First-principles data

Hf2ZrGeO8 in P-4m2, at 1.5 GPa | PBE | unit cell dimension a: 3.539 Å | cell parameter along the c axis: 10.65 Å | calculated density: 8.075 g/cc | ⟨d_NN⟩: 2.016 Å | mean Ge-site bond distance (CN = 4): 1.978 Å